When SnSi7Ge7C in R3m is calculated with RPBE (remark: doubtful: it includes the strain energy of another functional's geometry), the E_mix (ref. SnSi₇Ge₈ and SnSi₇C₈, both I4̄m2) is 126.6 meV/atom.